1. elemental silicon (Si), Sn-Te pair (Sn_Si–Te_Si), charge +1, spin 1/2, about C3v symmetry, nucleus: Te with 3 Si at 2.62 to 2.63 Å and 1 Sn at 2.83 Å, part of the defect, 2.62 Å from the atom with the most spin: HSE06 (remark: probably depends on the cell's size; the isotropic part lacks core polarization; in a test radical the isotropic part was over 25% off the all-electron value) smallest-magnitude eigenvalue of the ¹²⁵Te hyperfine tensor A -3180 MHz, intermediate-magnitude principal value of the ¹²⁵Te hyperfine tensor -3180 MHz, ¹²⁵Te hyperfine tensor eigenvalue largest in magnitude -3231 MHz
2. wurtzite ZnO [P63mc], Te on O's site, charge +1, spin 1/2, about C1 symmetry, nucleus: Te with 4 Zn at 2.51 to 2.64 Å, part of the defect and with the most spin: HSE06 (remark: the isotropic part lacks core polarization; in a test radical the isotropic part was over 25% off the all-electron value) smallest-magnitude eigenvalue of the ¹²⁵Te hyperfine tensor A 1145 MHz, intermediate-magnitude principal value of the ¹²⁵Te hyperfine tensor 1150 MHz, ¹²⁵Te hyperfine tensor eigenvalue largest in magnitude -1158 MHz